Simulation summary

Crystal; Symmetry; Functional; net spin moment [Bohr magnetons per atom]; expt.
monoclinic barium sulfate; P2₁/c, no. 14; HSE06 hybrid DFT; 0.00; -
cubic CsK₂YF₆; F4̄3m, no. 216; r2SCAN meta-GGA; 0.00; -
tetragonal Rb₂TeI₄Cl₂; I4/mmm, no. 139; r2SCAN meta-GGA; 0.00; -
Cu2MoO4; I41/amd; DFT (PBE); 0.00; -
KVO2; I-42d; DFT (PBEsol); 0.50; -
monoclinic LaTaSiO₆; C2/c, no. 15; DFT (PBE); 0.00; -
Ba2OS; R-3m; r2SCAN meta-GGA; 0.00; -
orthorhombic Tl₂Pt₃Se₄; Fmmm, no. 69; r2SCAN+rVV10; 0.00; -
trigonal barium fluoride; P31m, no. 157; DFT (PBE); 0.00; -
GaTeCl; Pnnm; r2SCAN+D4; 0.00; -
monoclinic LiGeSiN₃; Cc, no. 9; r2SCAN meta-GGA; 0.00; -
orthorhombic BaCuZn₃P₃; Cmc2₁, no. 36; DFT (PBE); 0.00; -
monoclinic CsBr₂F; Cm, no. 8; r2SCAN+rVV10; 0.00; -
monoclinic niobium diphosphide; C2/m, no. 12; r2SCAN meta-GGA; 0.00; -
cubic Cs₂CdPdF₆; Fm3̄m, no. 225; r2SCAN+rVV10; 0.00; -
Fe2VO4; C2/m; r2SCAN+U; 0.14; Fe2VO4 (spinel, Fd-3m): saturation moment per atom 0.103 μB (4.2 K)